Computed values

[DFT (r2SCAN)] Ru4IrSi5 in R-3m: cell volume per atom = 12.6 Å3/atom
[r²SCAN+rVV10] Ba3H2Si2O6 in P-3m1: cell volume per atom = 16.0 Å3/atom
[a learned potential, on a structure that the potential relaxed and DFT didn't] LaNiF6 in R-3: MLIP-relaxed volume (no DFT relaxation) = 11.37 Å3/atom, E_f (MLIP energy and geometry, not DFT-relaxed) = -3.079 eV atom⁻¹, ML-potential decomposition energy (negative if stable, structure relaxed by the potential and not by DFT) = 49 meV atom⁻¹
[DFT (r2SCAN)] Ca5V4O15 in P321: net magnetization = 0.00 μ_B/atom
[DFT (r2SCAN)] InNb6O5(BO3)2 in P-3m1: incompressibility = 68 GPa
[hybrid DFT (HSE06)] Cd2TeSe in P-4m2: cell volume per atom = 32.0 Å3/atom
[RPBE] Ni2Te3 (0001) in R-3c, slab: large: Ead of H using RPBE = 0.66 eV, E_ads of OOH (RPBE) = 4.34 eV, RPBE adsorption energy difference ΔE_H − ΔE_OOH = -3.68 eV
[DFT (PBEsol)] Ni3Ge2 in Pmma: cell volume per atom = 12.4 Å3/atom
[DFT (r2SCAN)] Ni4Si3B in Pm: ΔHf = -0.32 eV atom⁻¹
[r²SCAN+rVV10] YPdSb in Pnma: incompressibility = 103 GPa
[DFT (r2SCAN)] Ca7CuAl17Se32 in P1: cell volume per atom = 25.4 Å3/atom
[the study of doping limits (r²SCAN+rVV10, against HSE06's band edges)] NaLiNb2Te4 in Pnnm: n-type pinning energy below the CBM = 1.12 eV, p-type dopability limit above the valence band edge = -0.89 eV